Computed values

Q: What does GGA-PBEsol give for Be5S4Te (I-4m2)?
A: The hole effective mass (harmonic mean over directions) is 0.445 m_e, the GH is 58.61 GPa, the modulus of elasticity (Hill average) is 143.6 GPa, the elastic stiffness c11 is 177.9 GPa and the elastic stiffness c12 is 27.11 GPa.